First-principles data

Task: estimate the r2SCAN with HSE06's shift result for glassy Si–B–Zn–O (29.7 at.% Si, 2.4 at.% B, 2.4 at.% Zn and 65.5 at.% O) (remark: a learned potential made the glass).
Answer: calculated Tauc optical gap 6.85 eV and optical constant n at 633 nm 1.495

Q: What does r2SCAN+rVV10 give for glassy GeAsSe (atomic ratio Ge:As:Se = 5:28:67) (remark: a learned potential made the glass)?
A: The ρ is 4.365 g cm⁻³, the E-modulus is 14.4 GPa, the ⟨CN⟩ is 2.39, the bond length averaged over all bonds is 2.410 angstrom and the formation energy per atom is -0.0502 eV atom⁻¹.